We ran DFT-r2SCAN on HfRhAs in Pnma and found that its elastic shear modulus is 85 GPa and its Young's modulus is 224 GPa.
We ran r2SCAN+U on monoclinic Cr2O3H3Cl3 in No. 8 and found that its elastic shear modulus is 11 GPa and its Young's modulus is 30 GPa.
When rhombohedral NiZn2Mg2O5 in No. 166 is calculated with r2SCAN+U, the elastic shear modulus is 96 GPa and the Young's modulus is 246 GPa.
In the lab, As2Se3 (amorphous) shows a shear modulus of 7.1 GPa (ultrasonic sound velocity). In the lab, As2Se3 (amorphous, glass) shows a Young's modulus of 18.3 GPa. We ran DFT-r2SCAN on As2Se3 in Pbcn and found that its elastic shear modulus is 3 GPa and its Young's modulus is 8 GPa.
When orthorhombic Mn5Cu3LiO12 in No. 24 is calculated with r2SCAN+U, the elastic shear modulus is 58 GPa and the Young's modulus is 156 GPa.
When tetragonal Mg3CaTe4 in No. 123 is calculated with r2SCAN+rVV10, the elastic shear modulus is 32 GPa and the Young's modulus is 78 GPa.
We ran DFT-r2SCAN on scheelite-type YAsO4 in I41/a and found that its elastic shear modulus is 77 GPa and its Young's modulus is 198 GPa.
We ran DFT-r2SCAN on BaMnNi2AlAs2 in I4/mmm and found that its elastic shear modulus is 37 GPa and its Young's modulus is 96 GPa.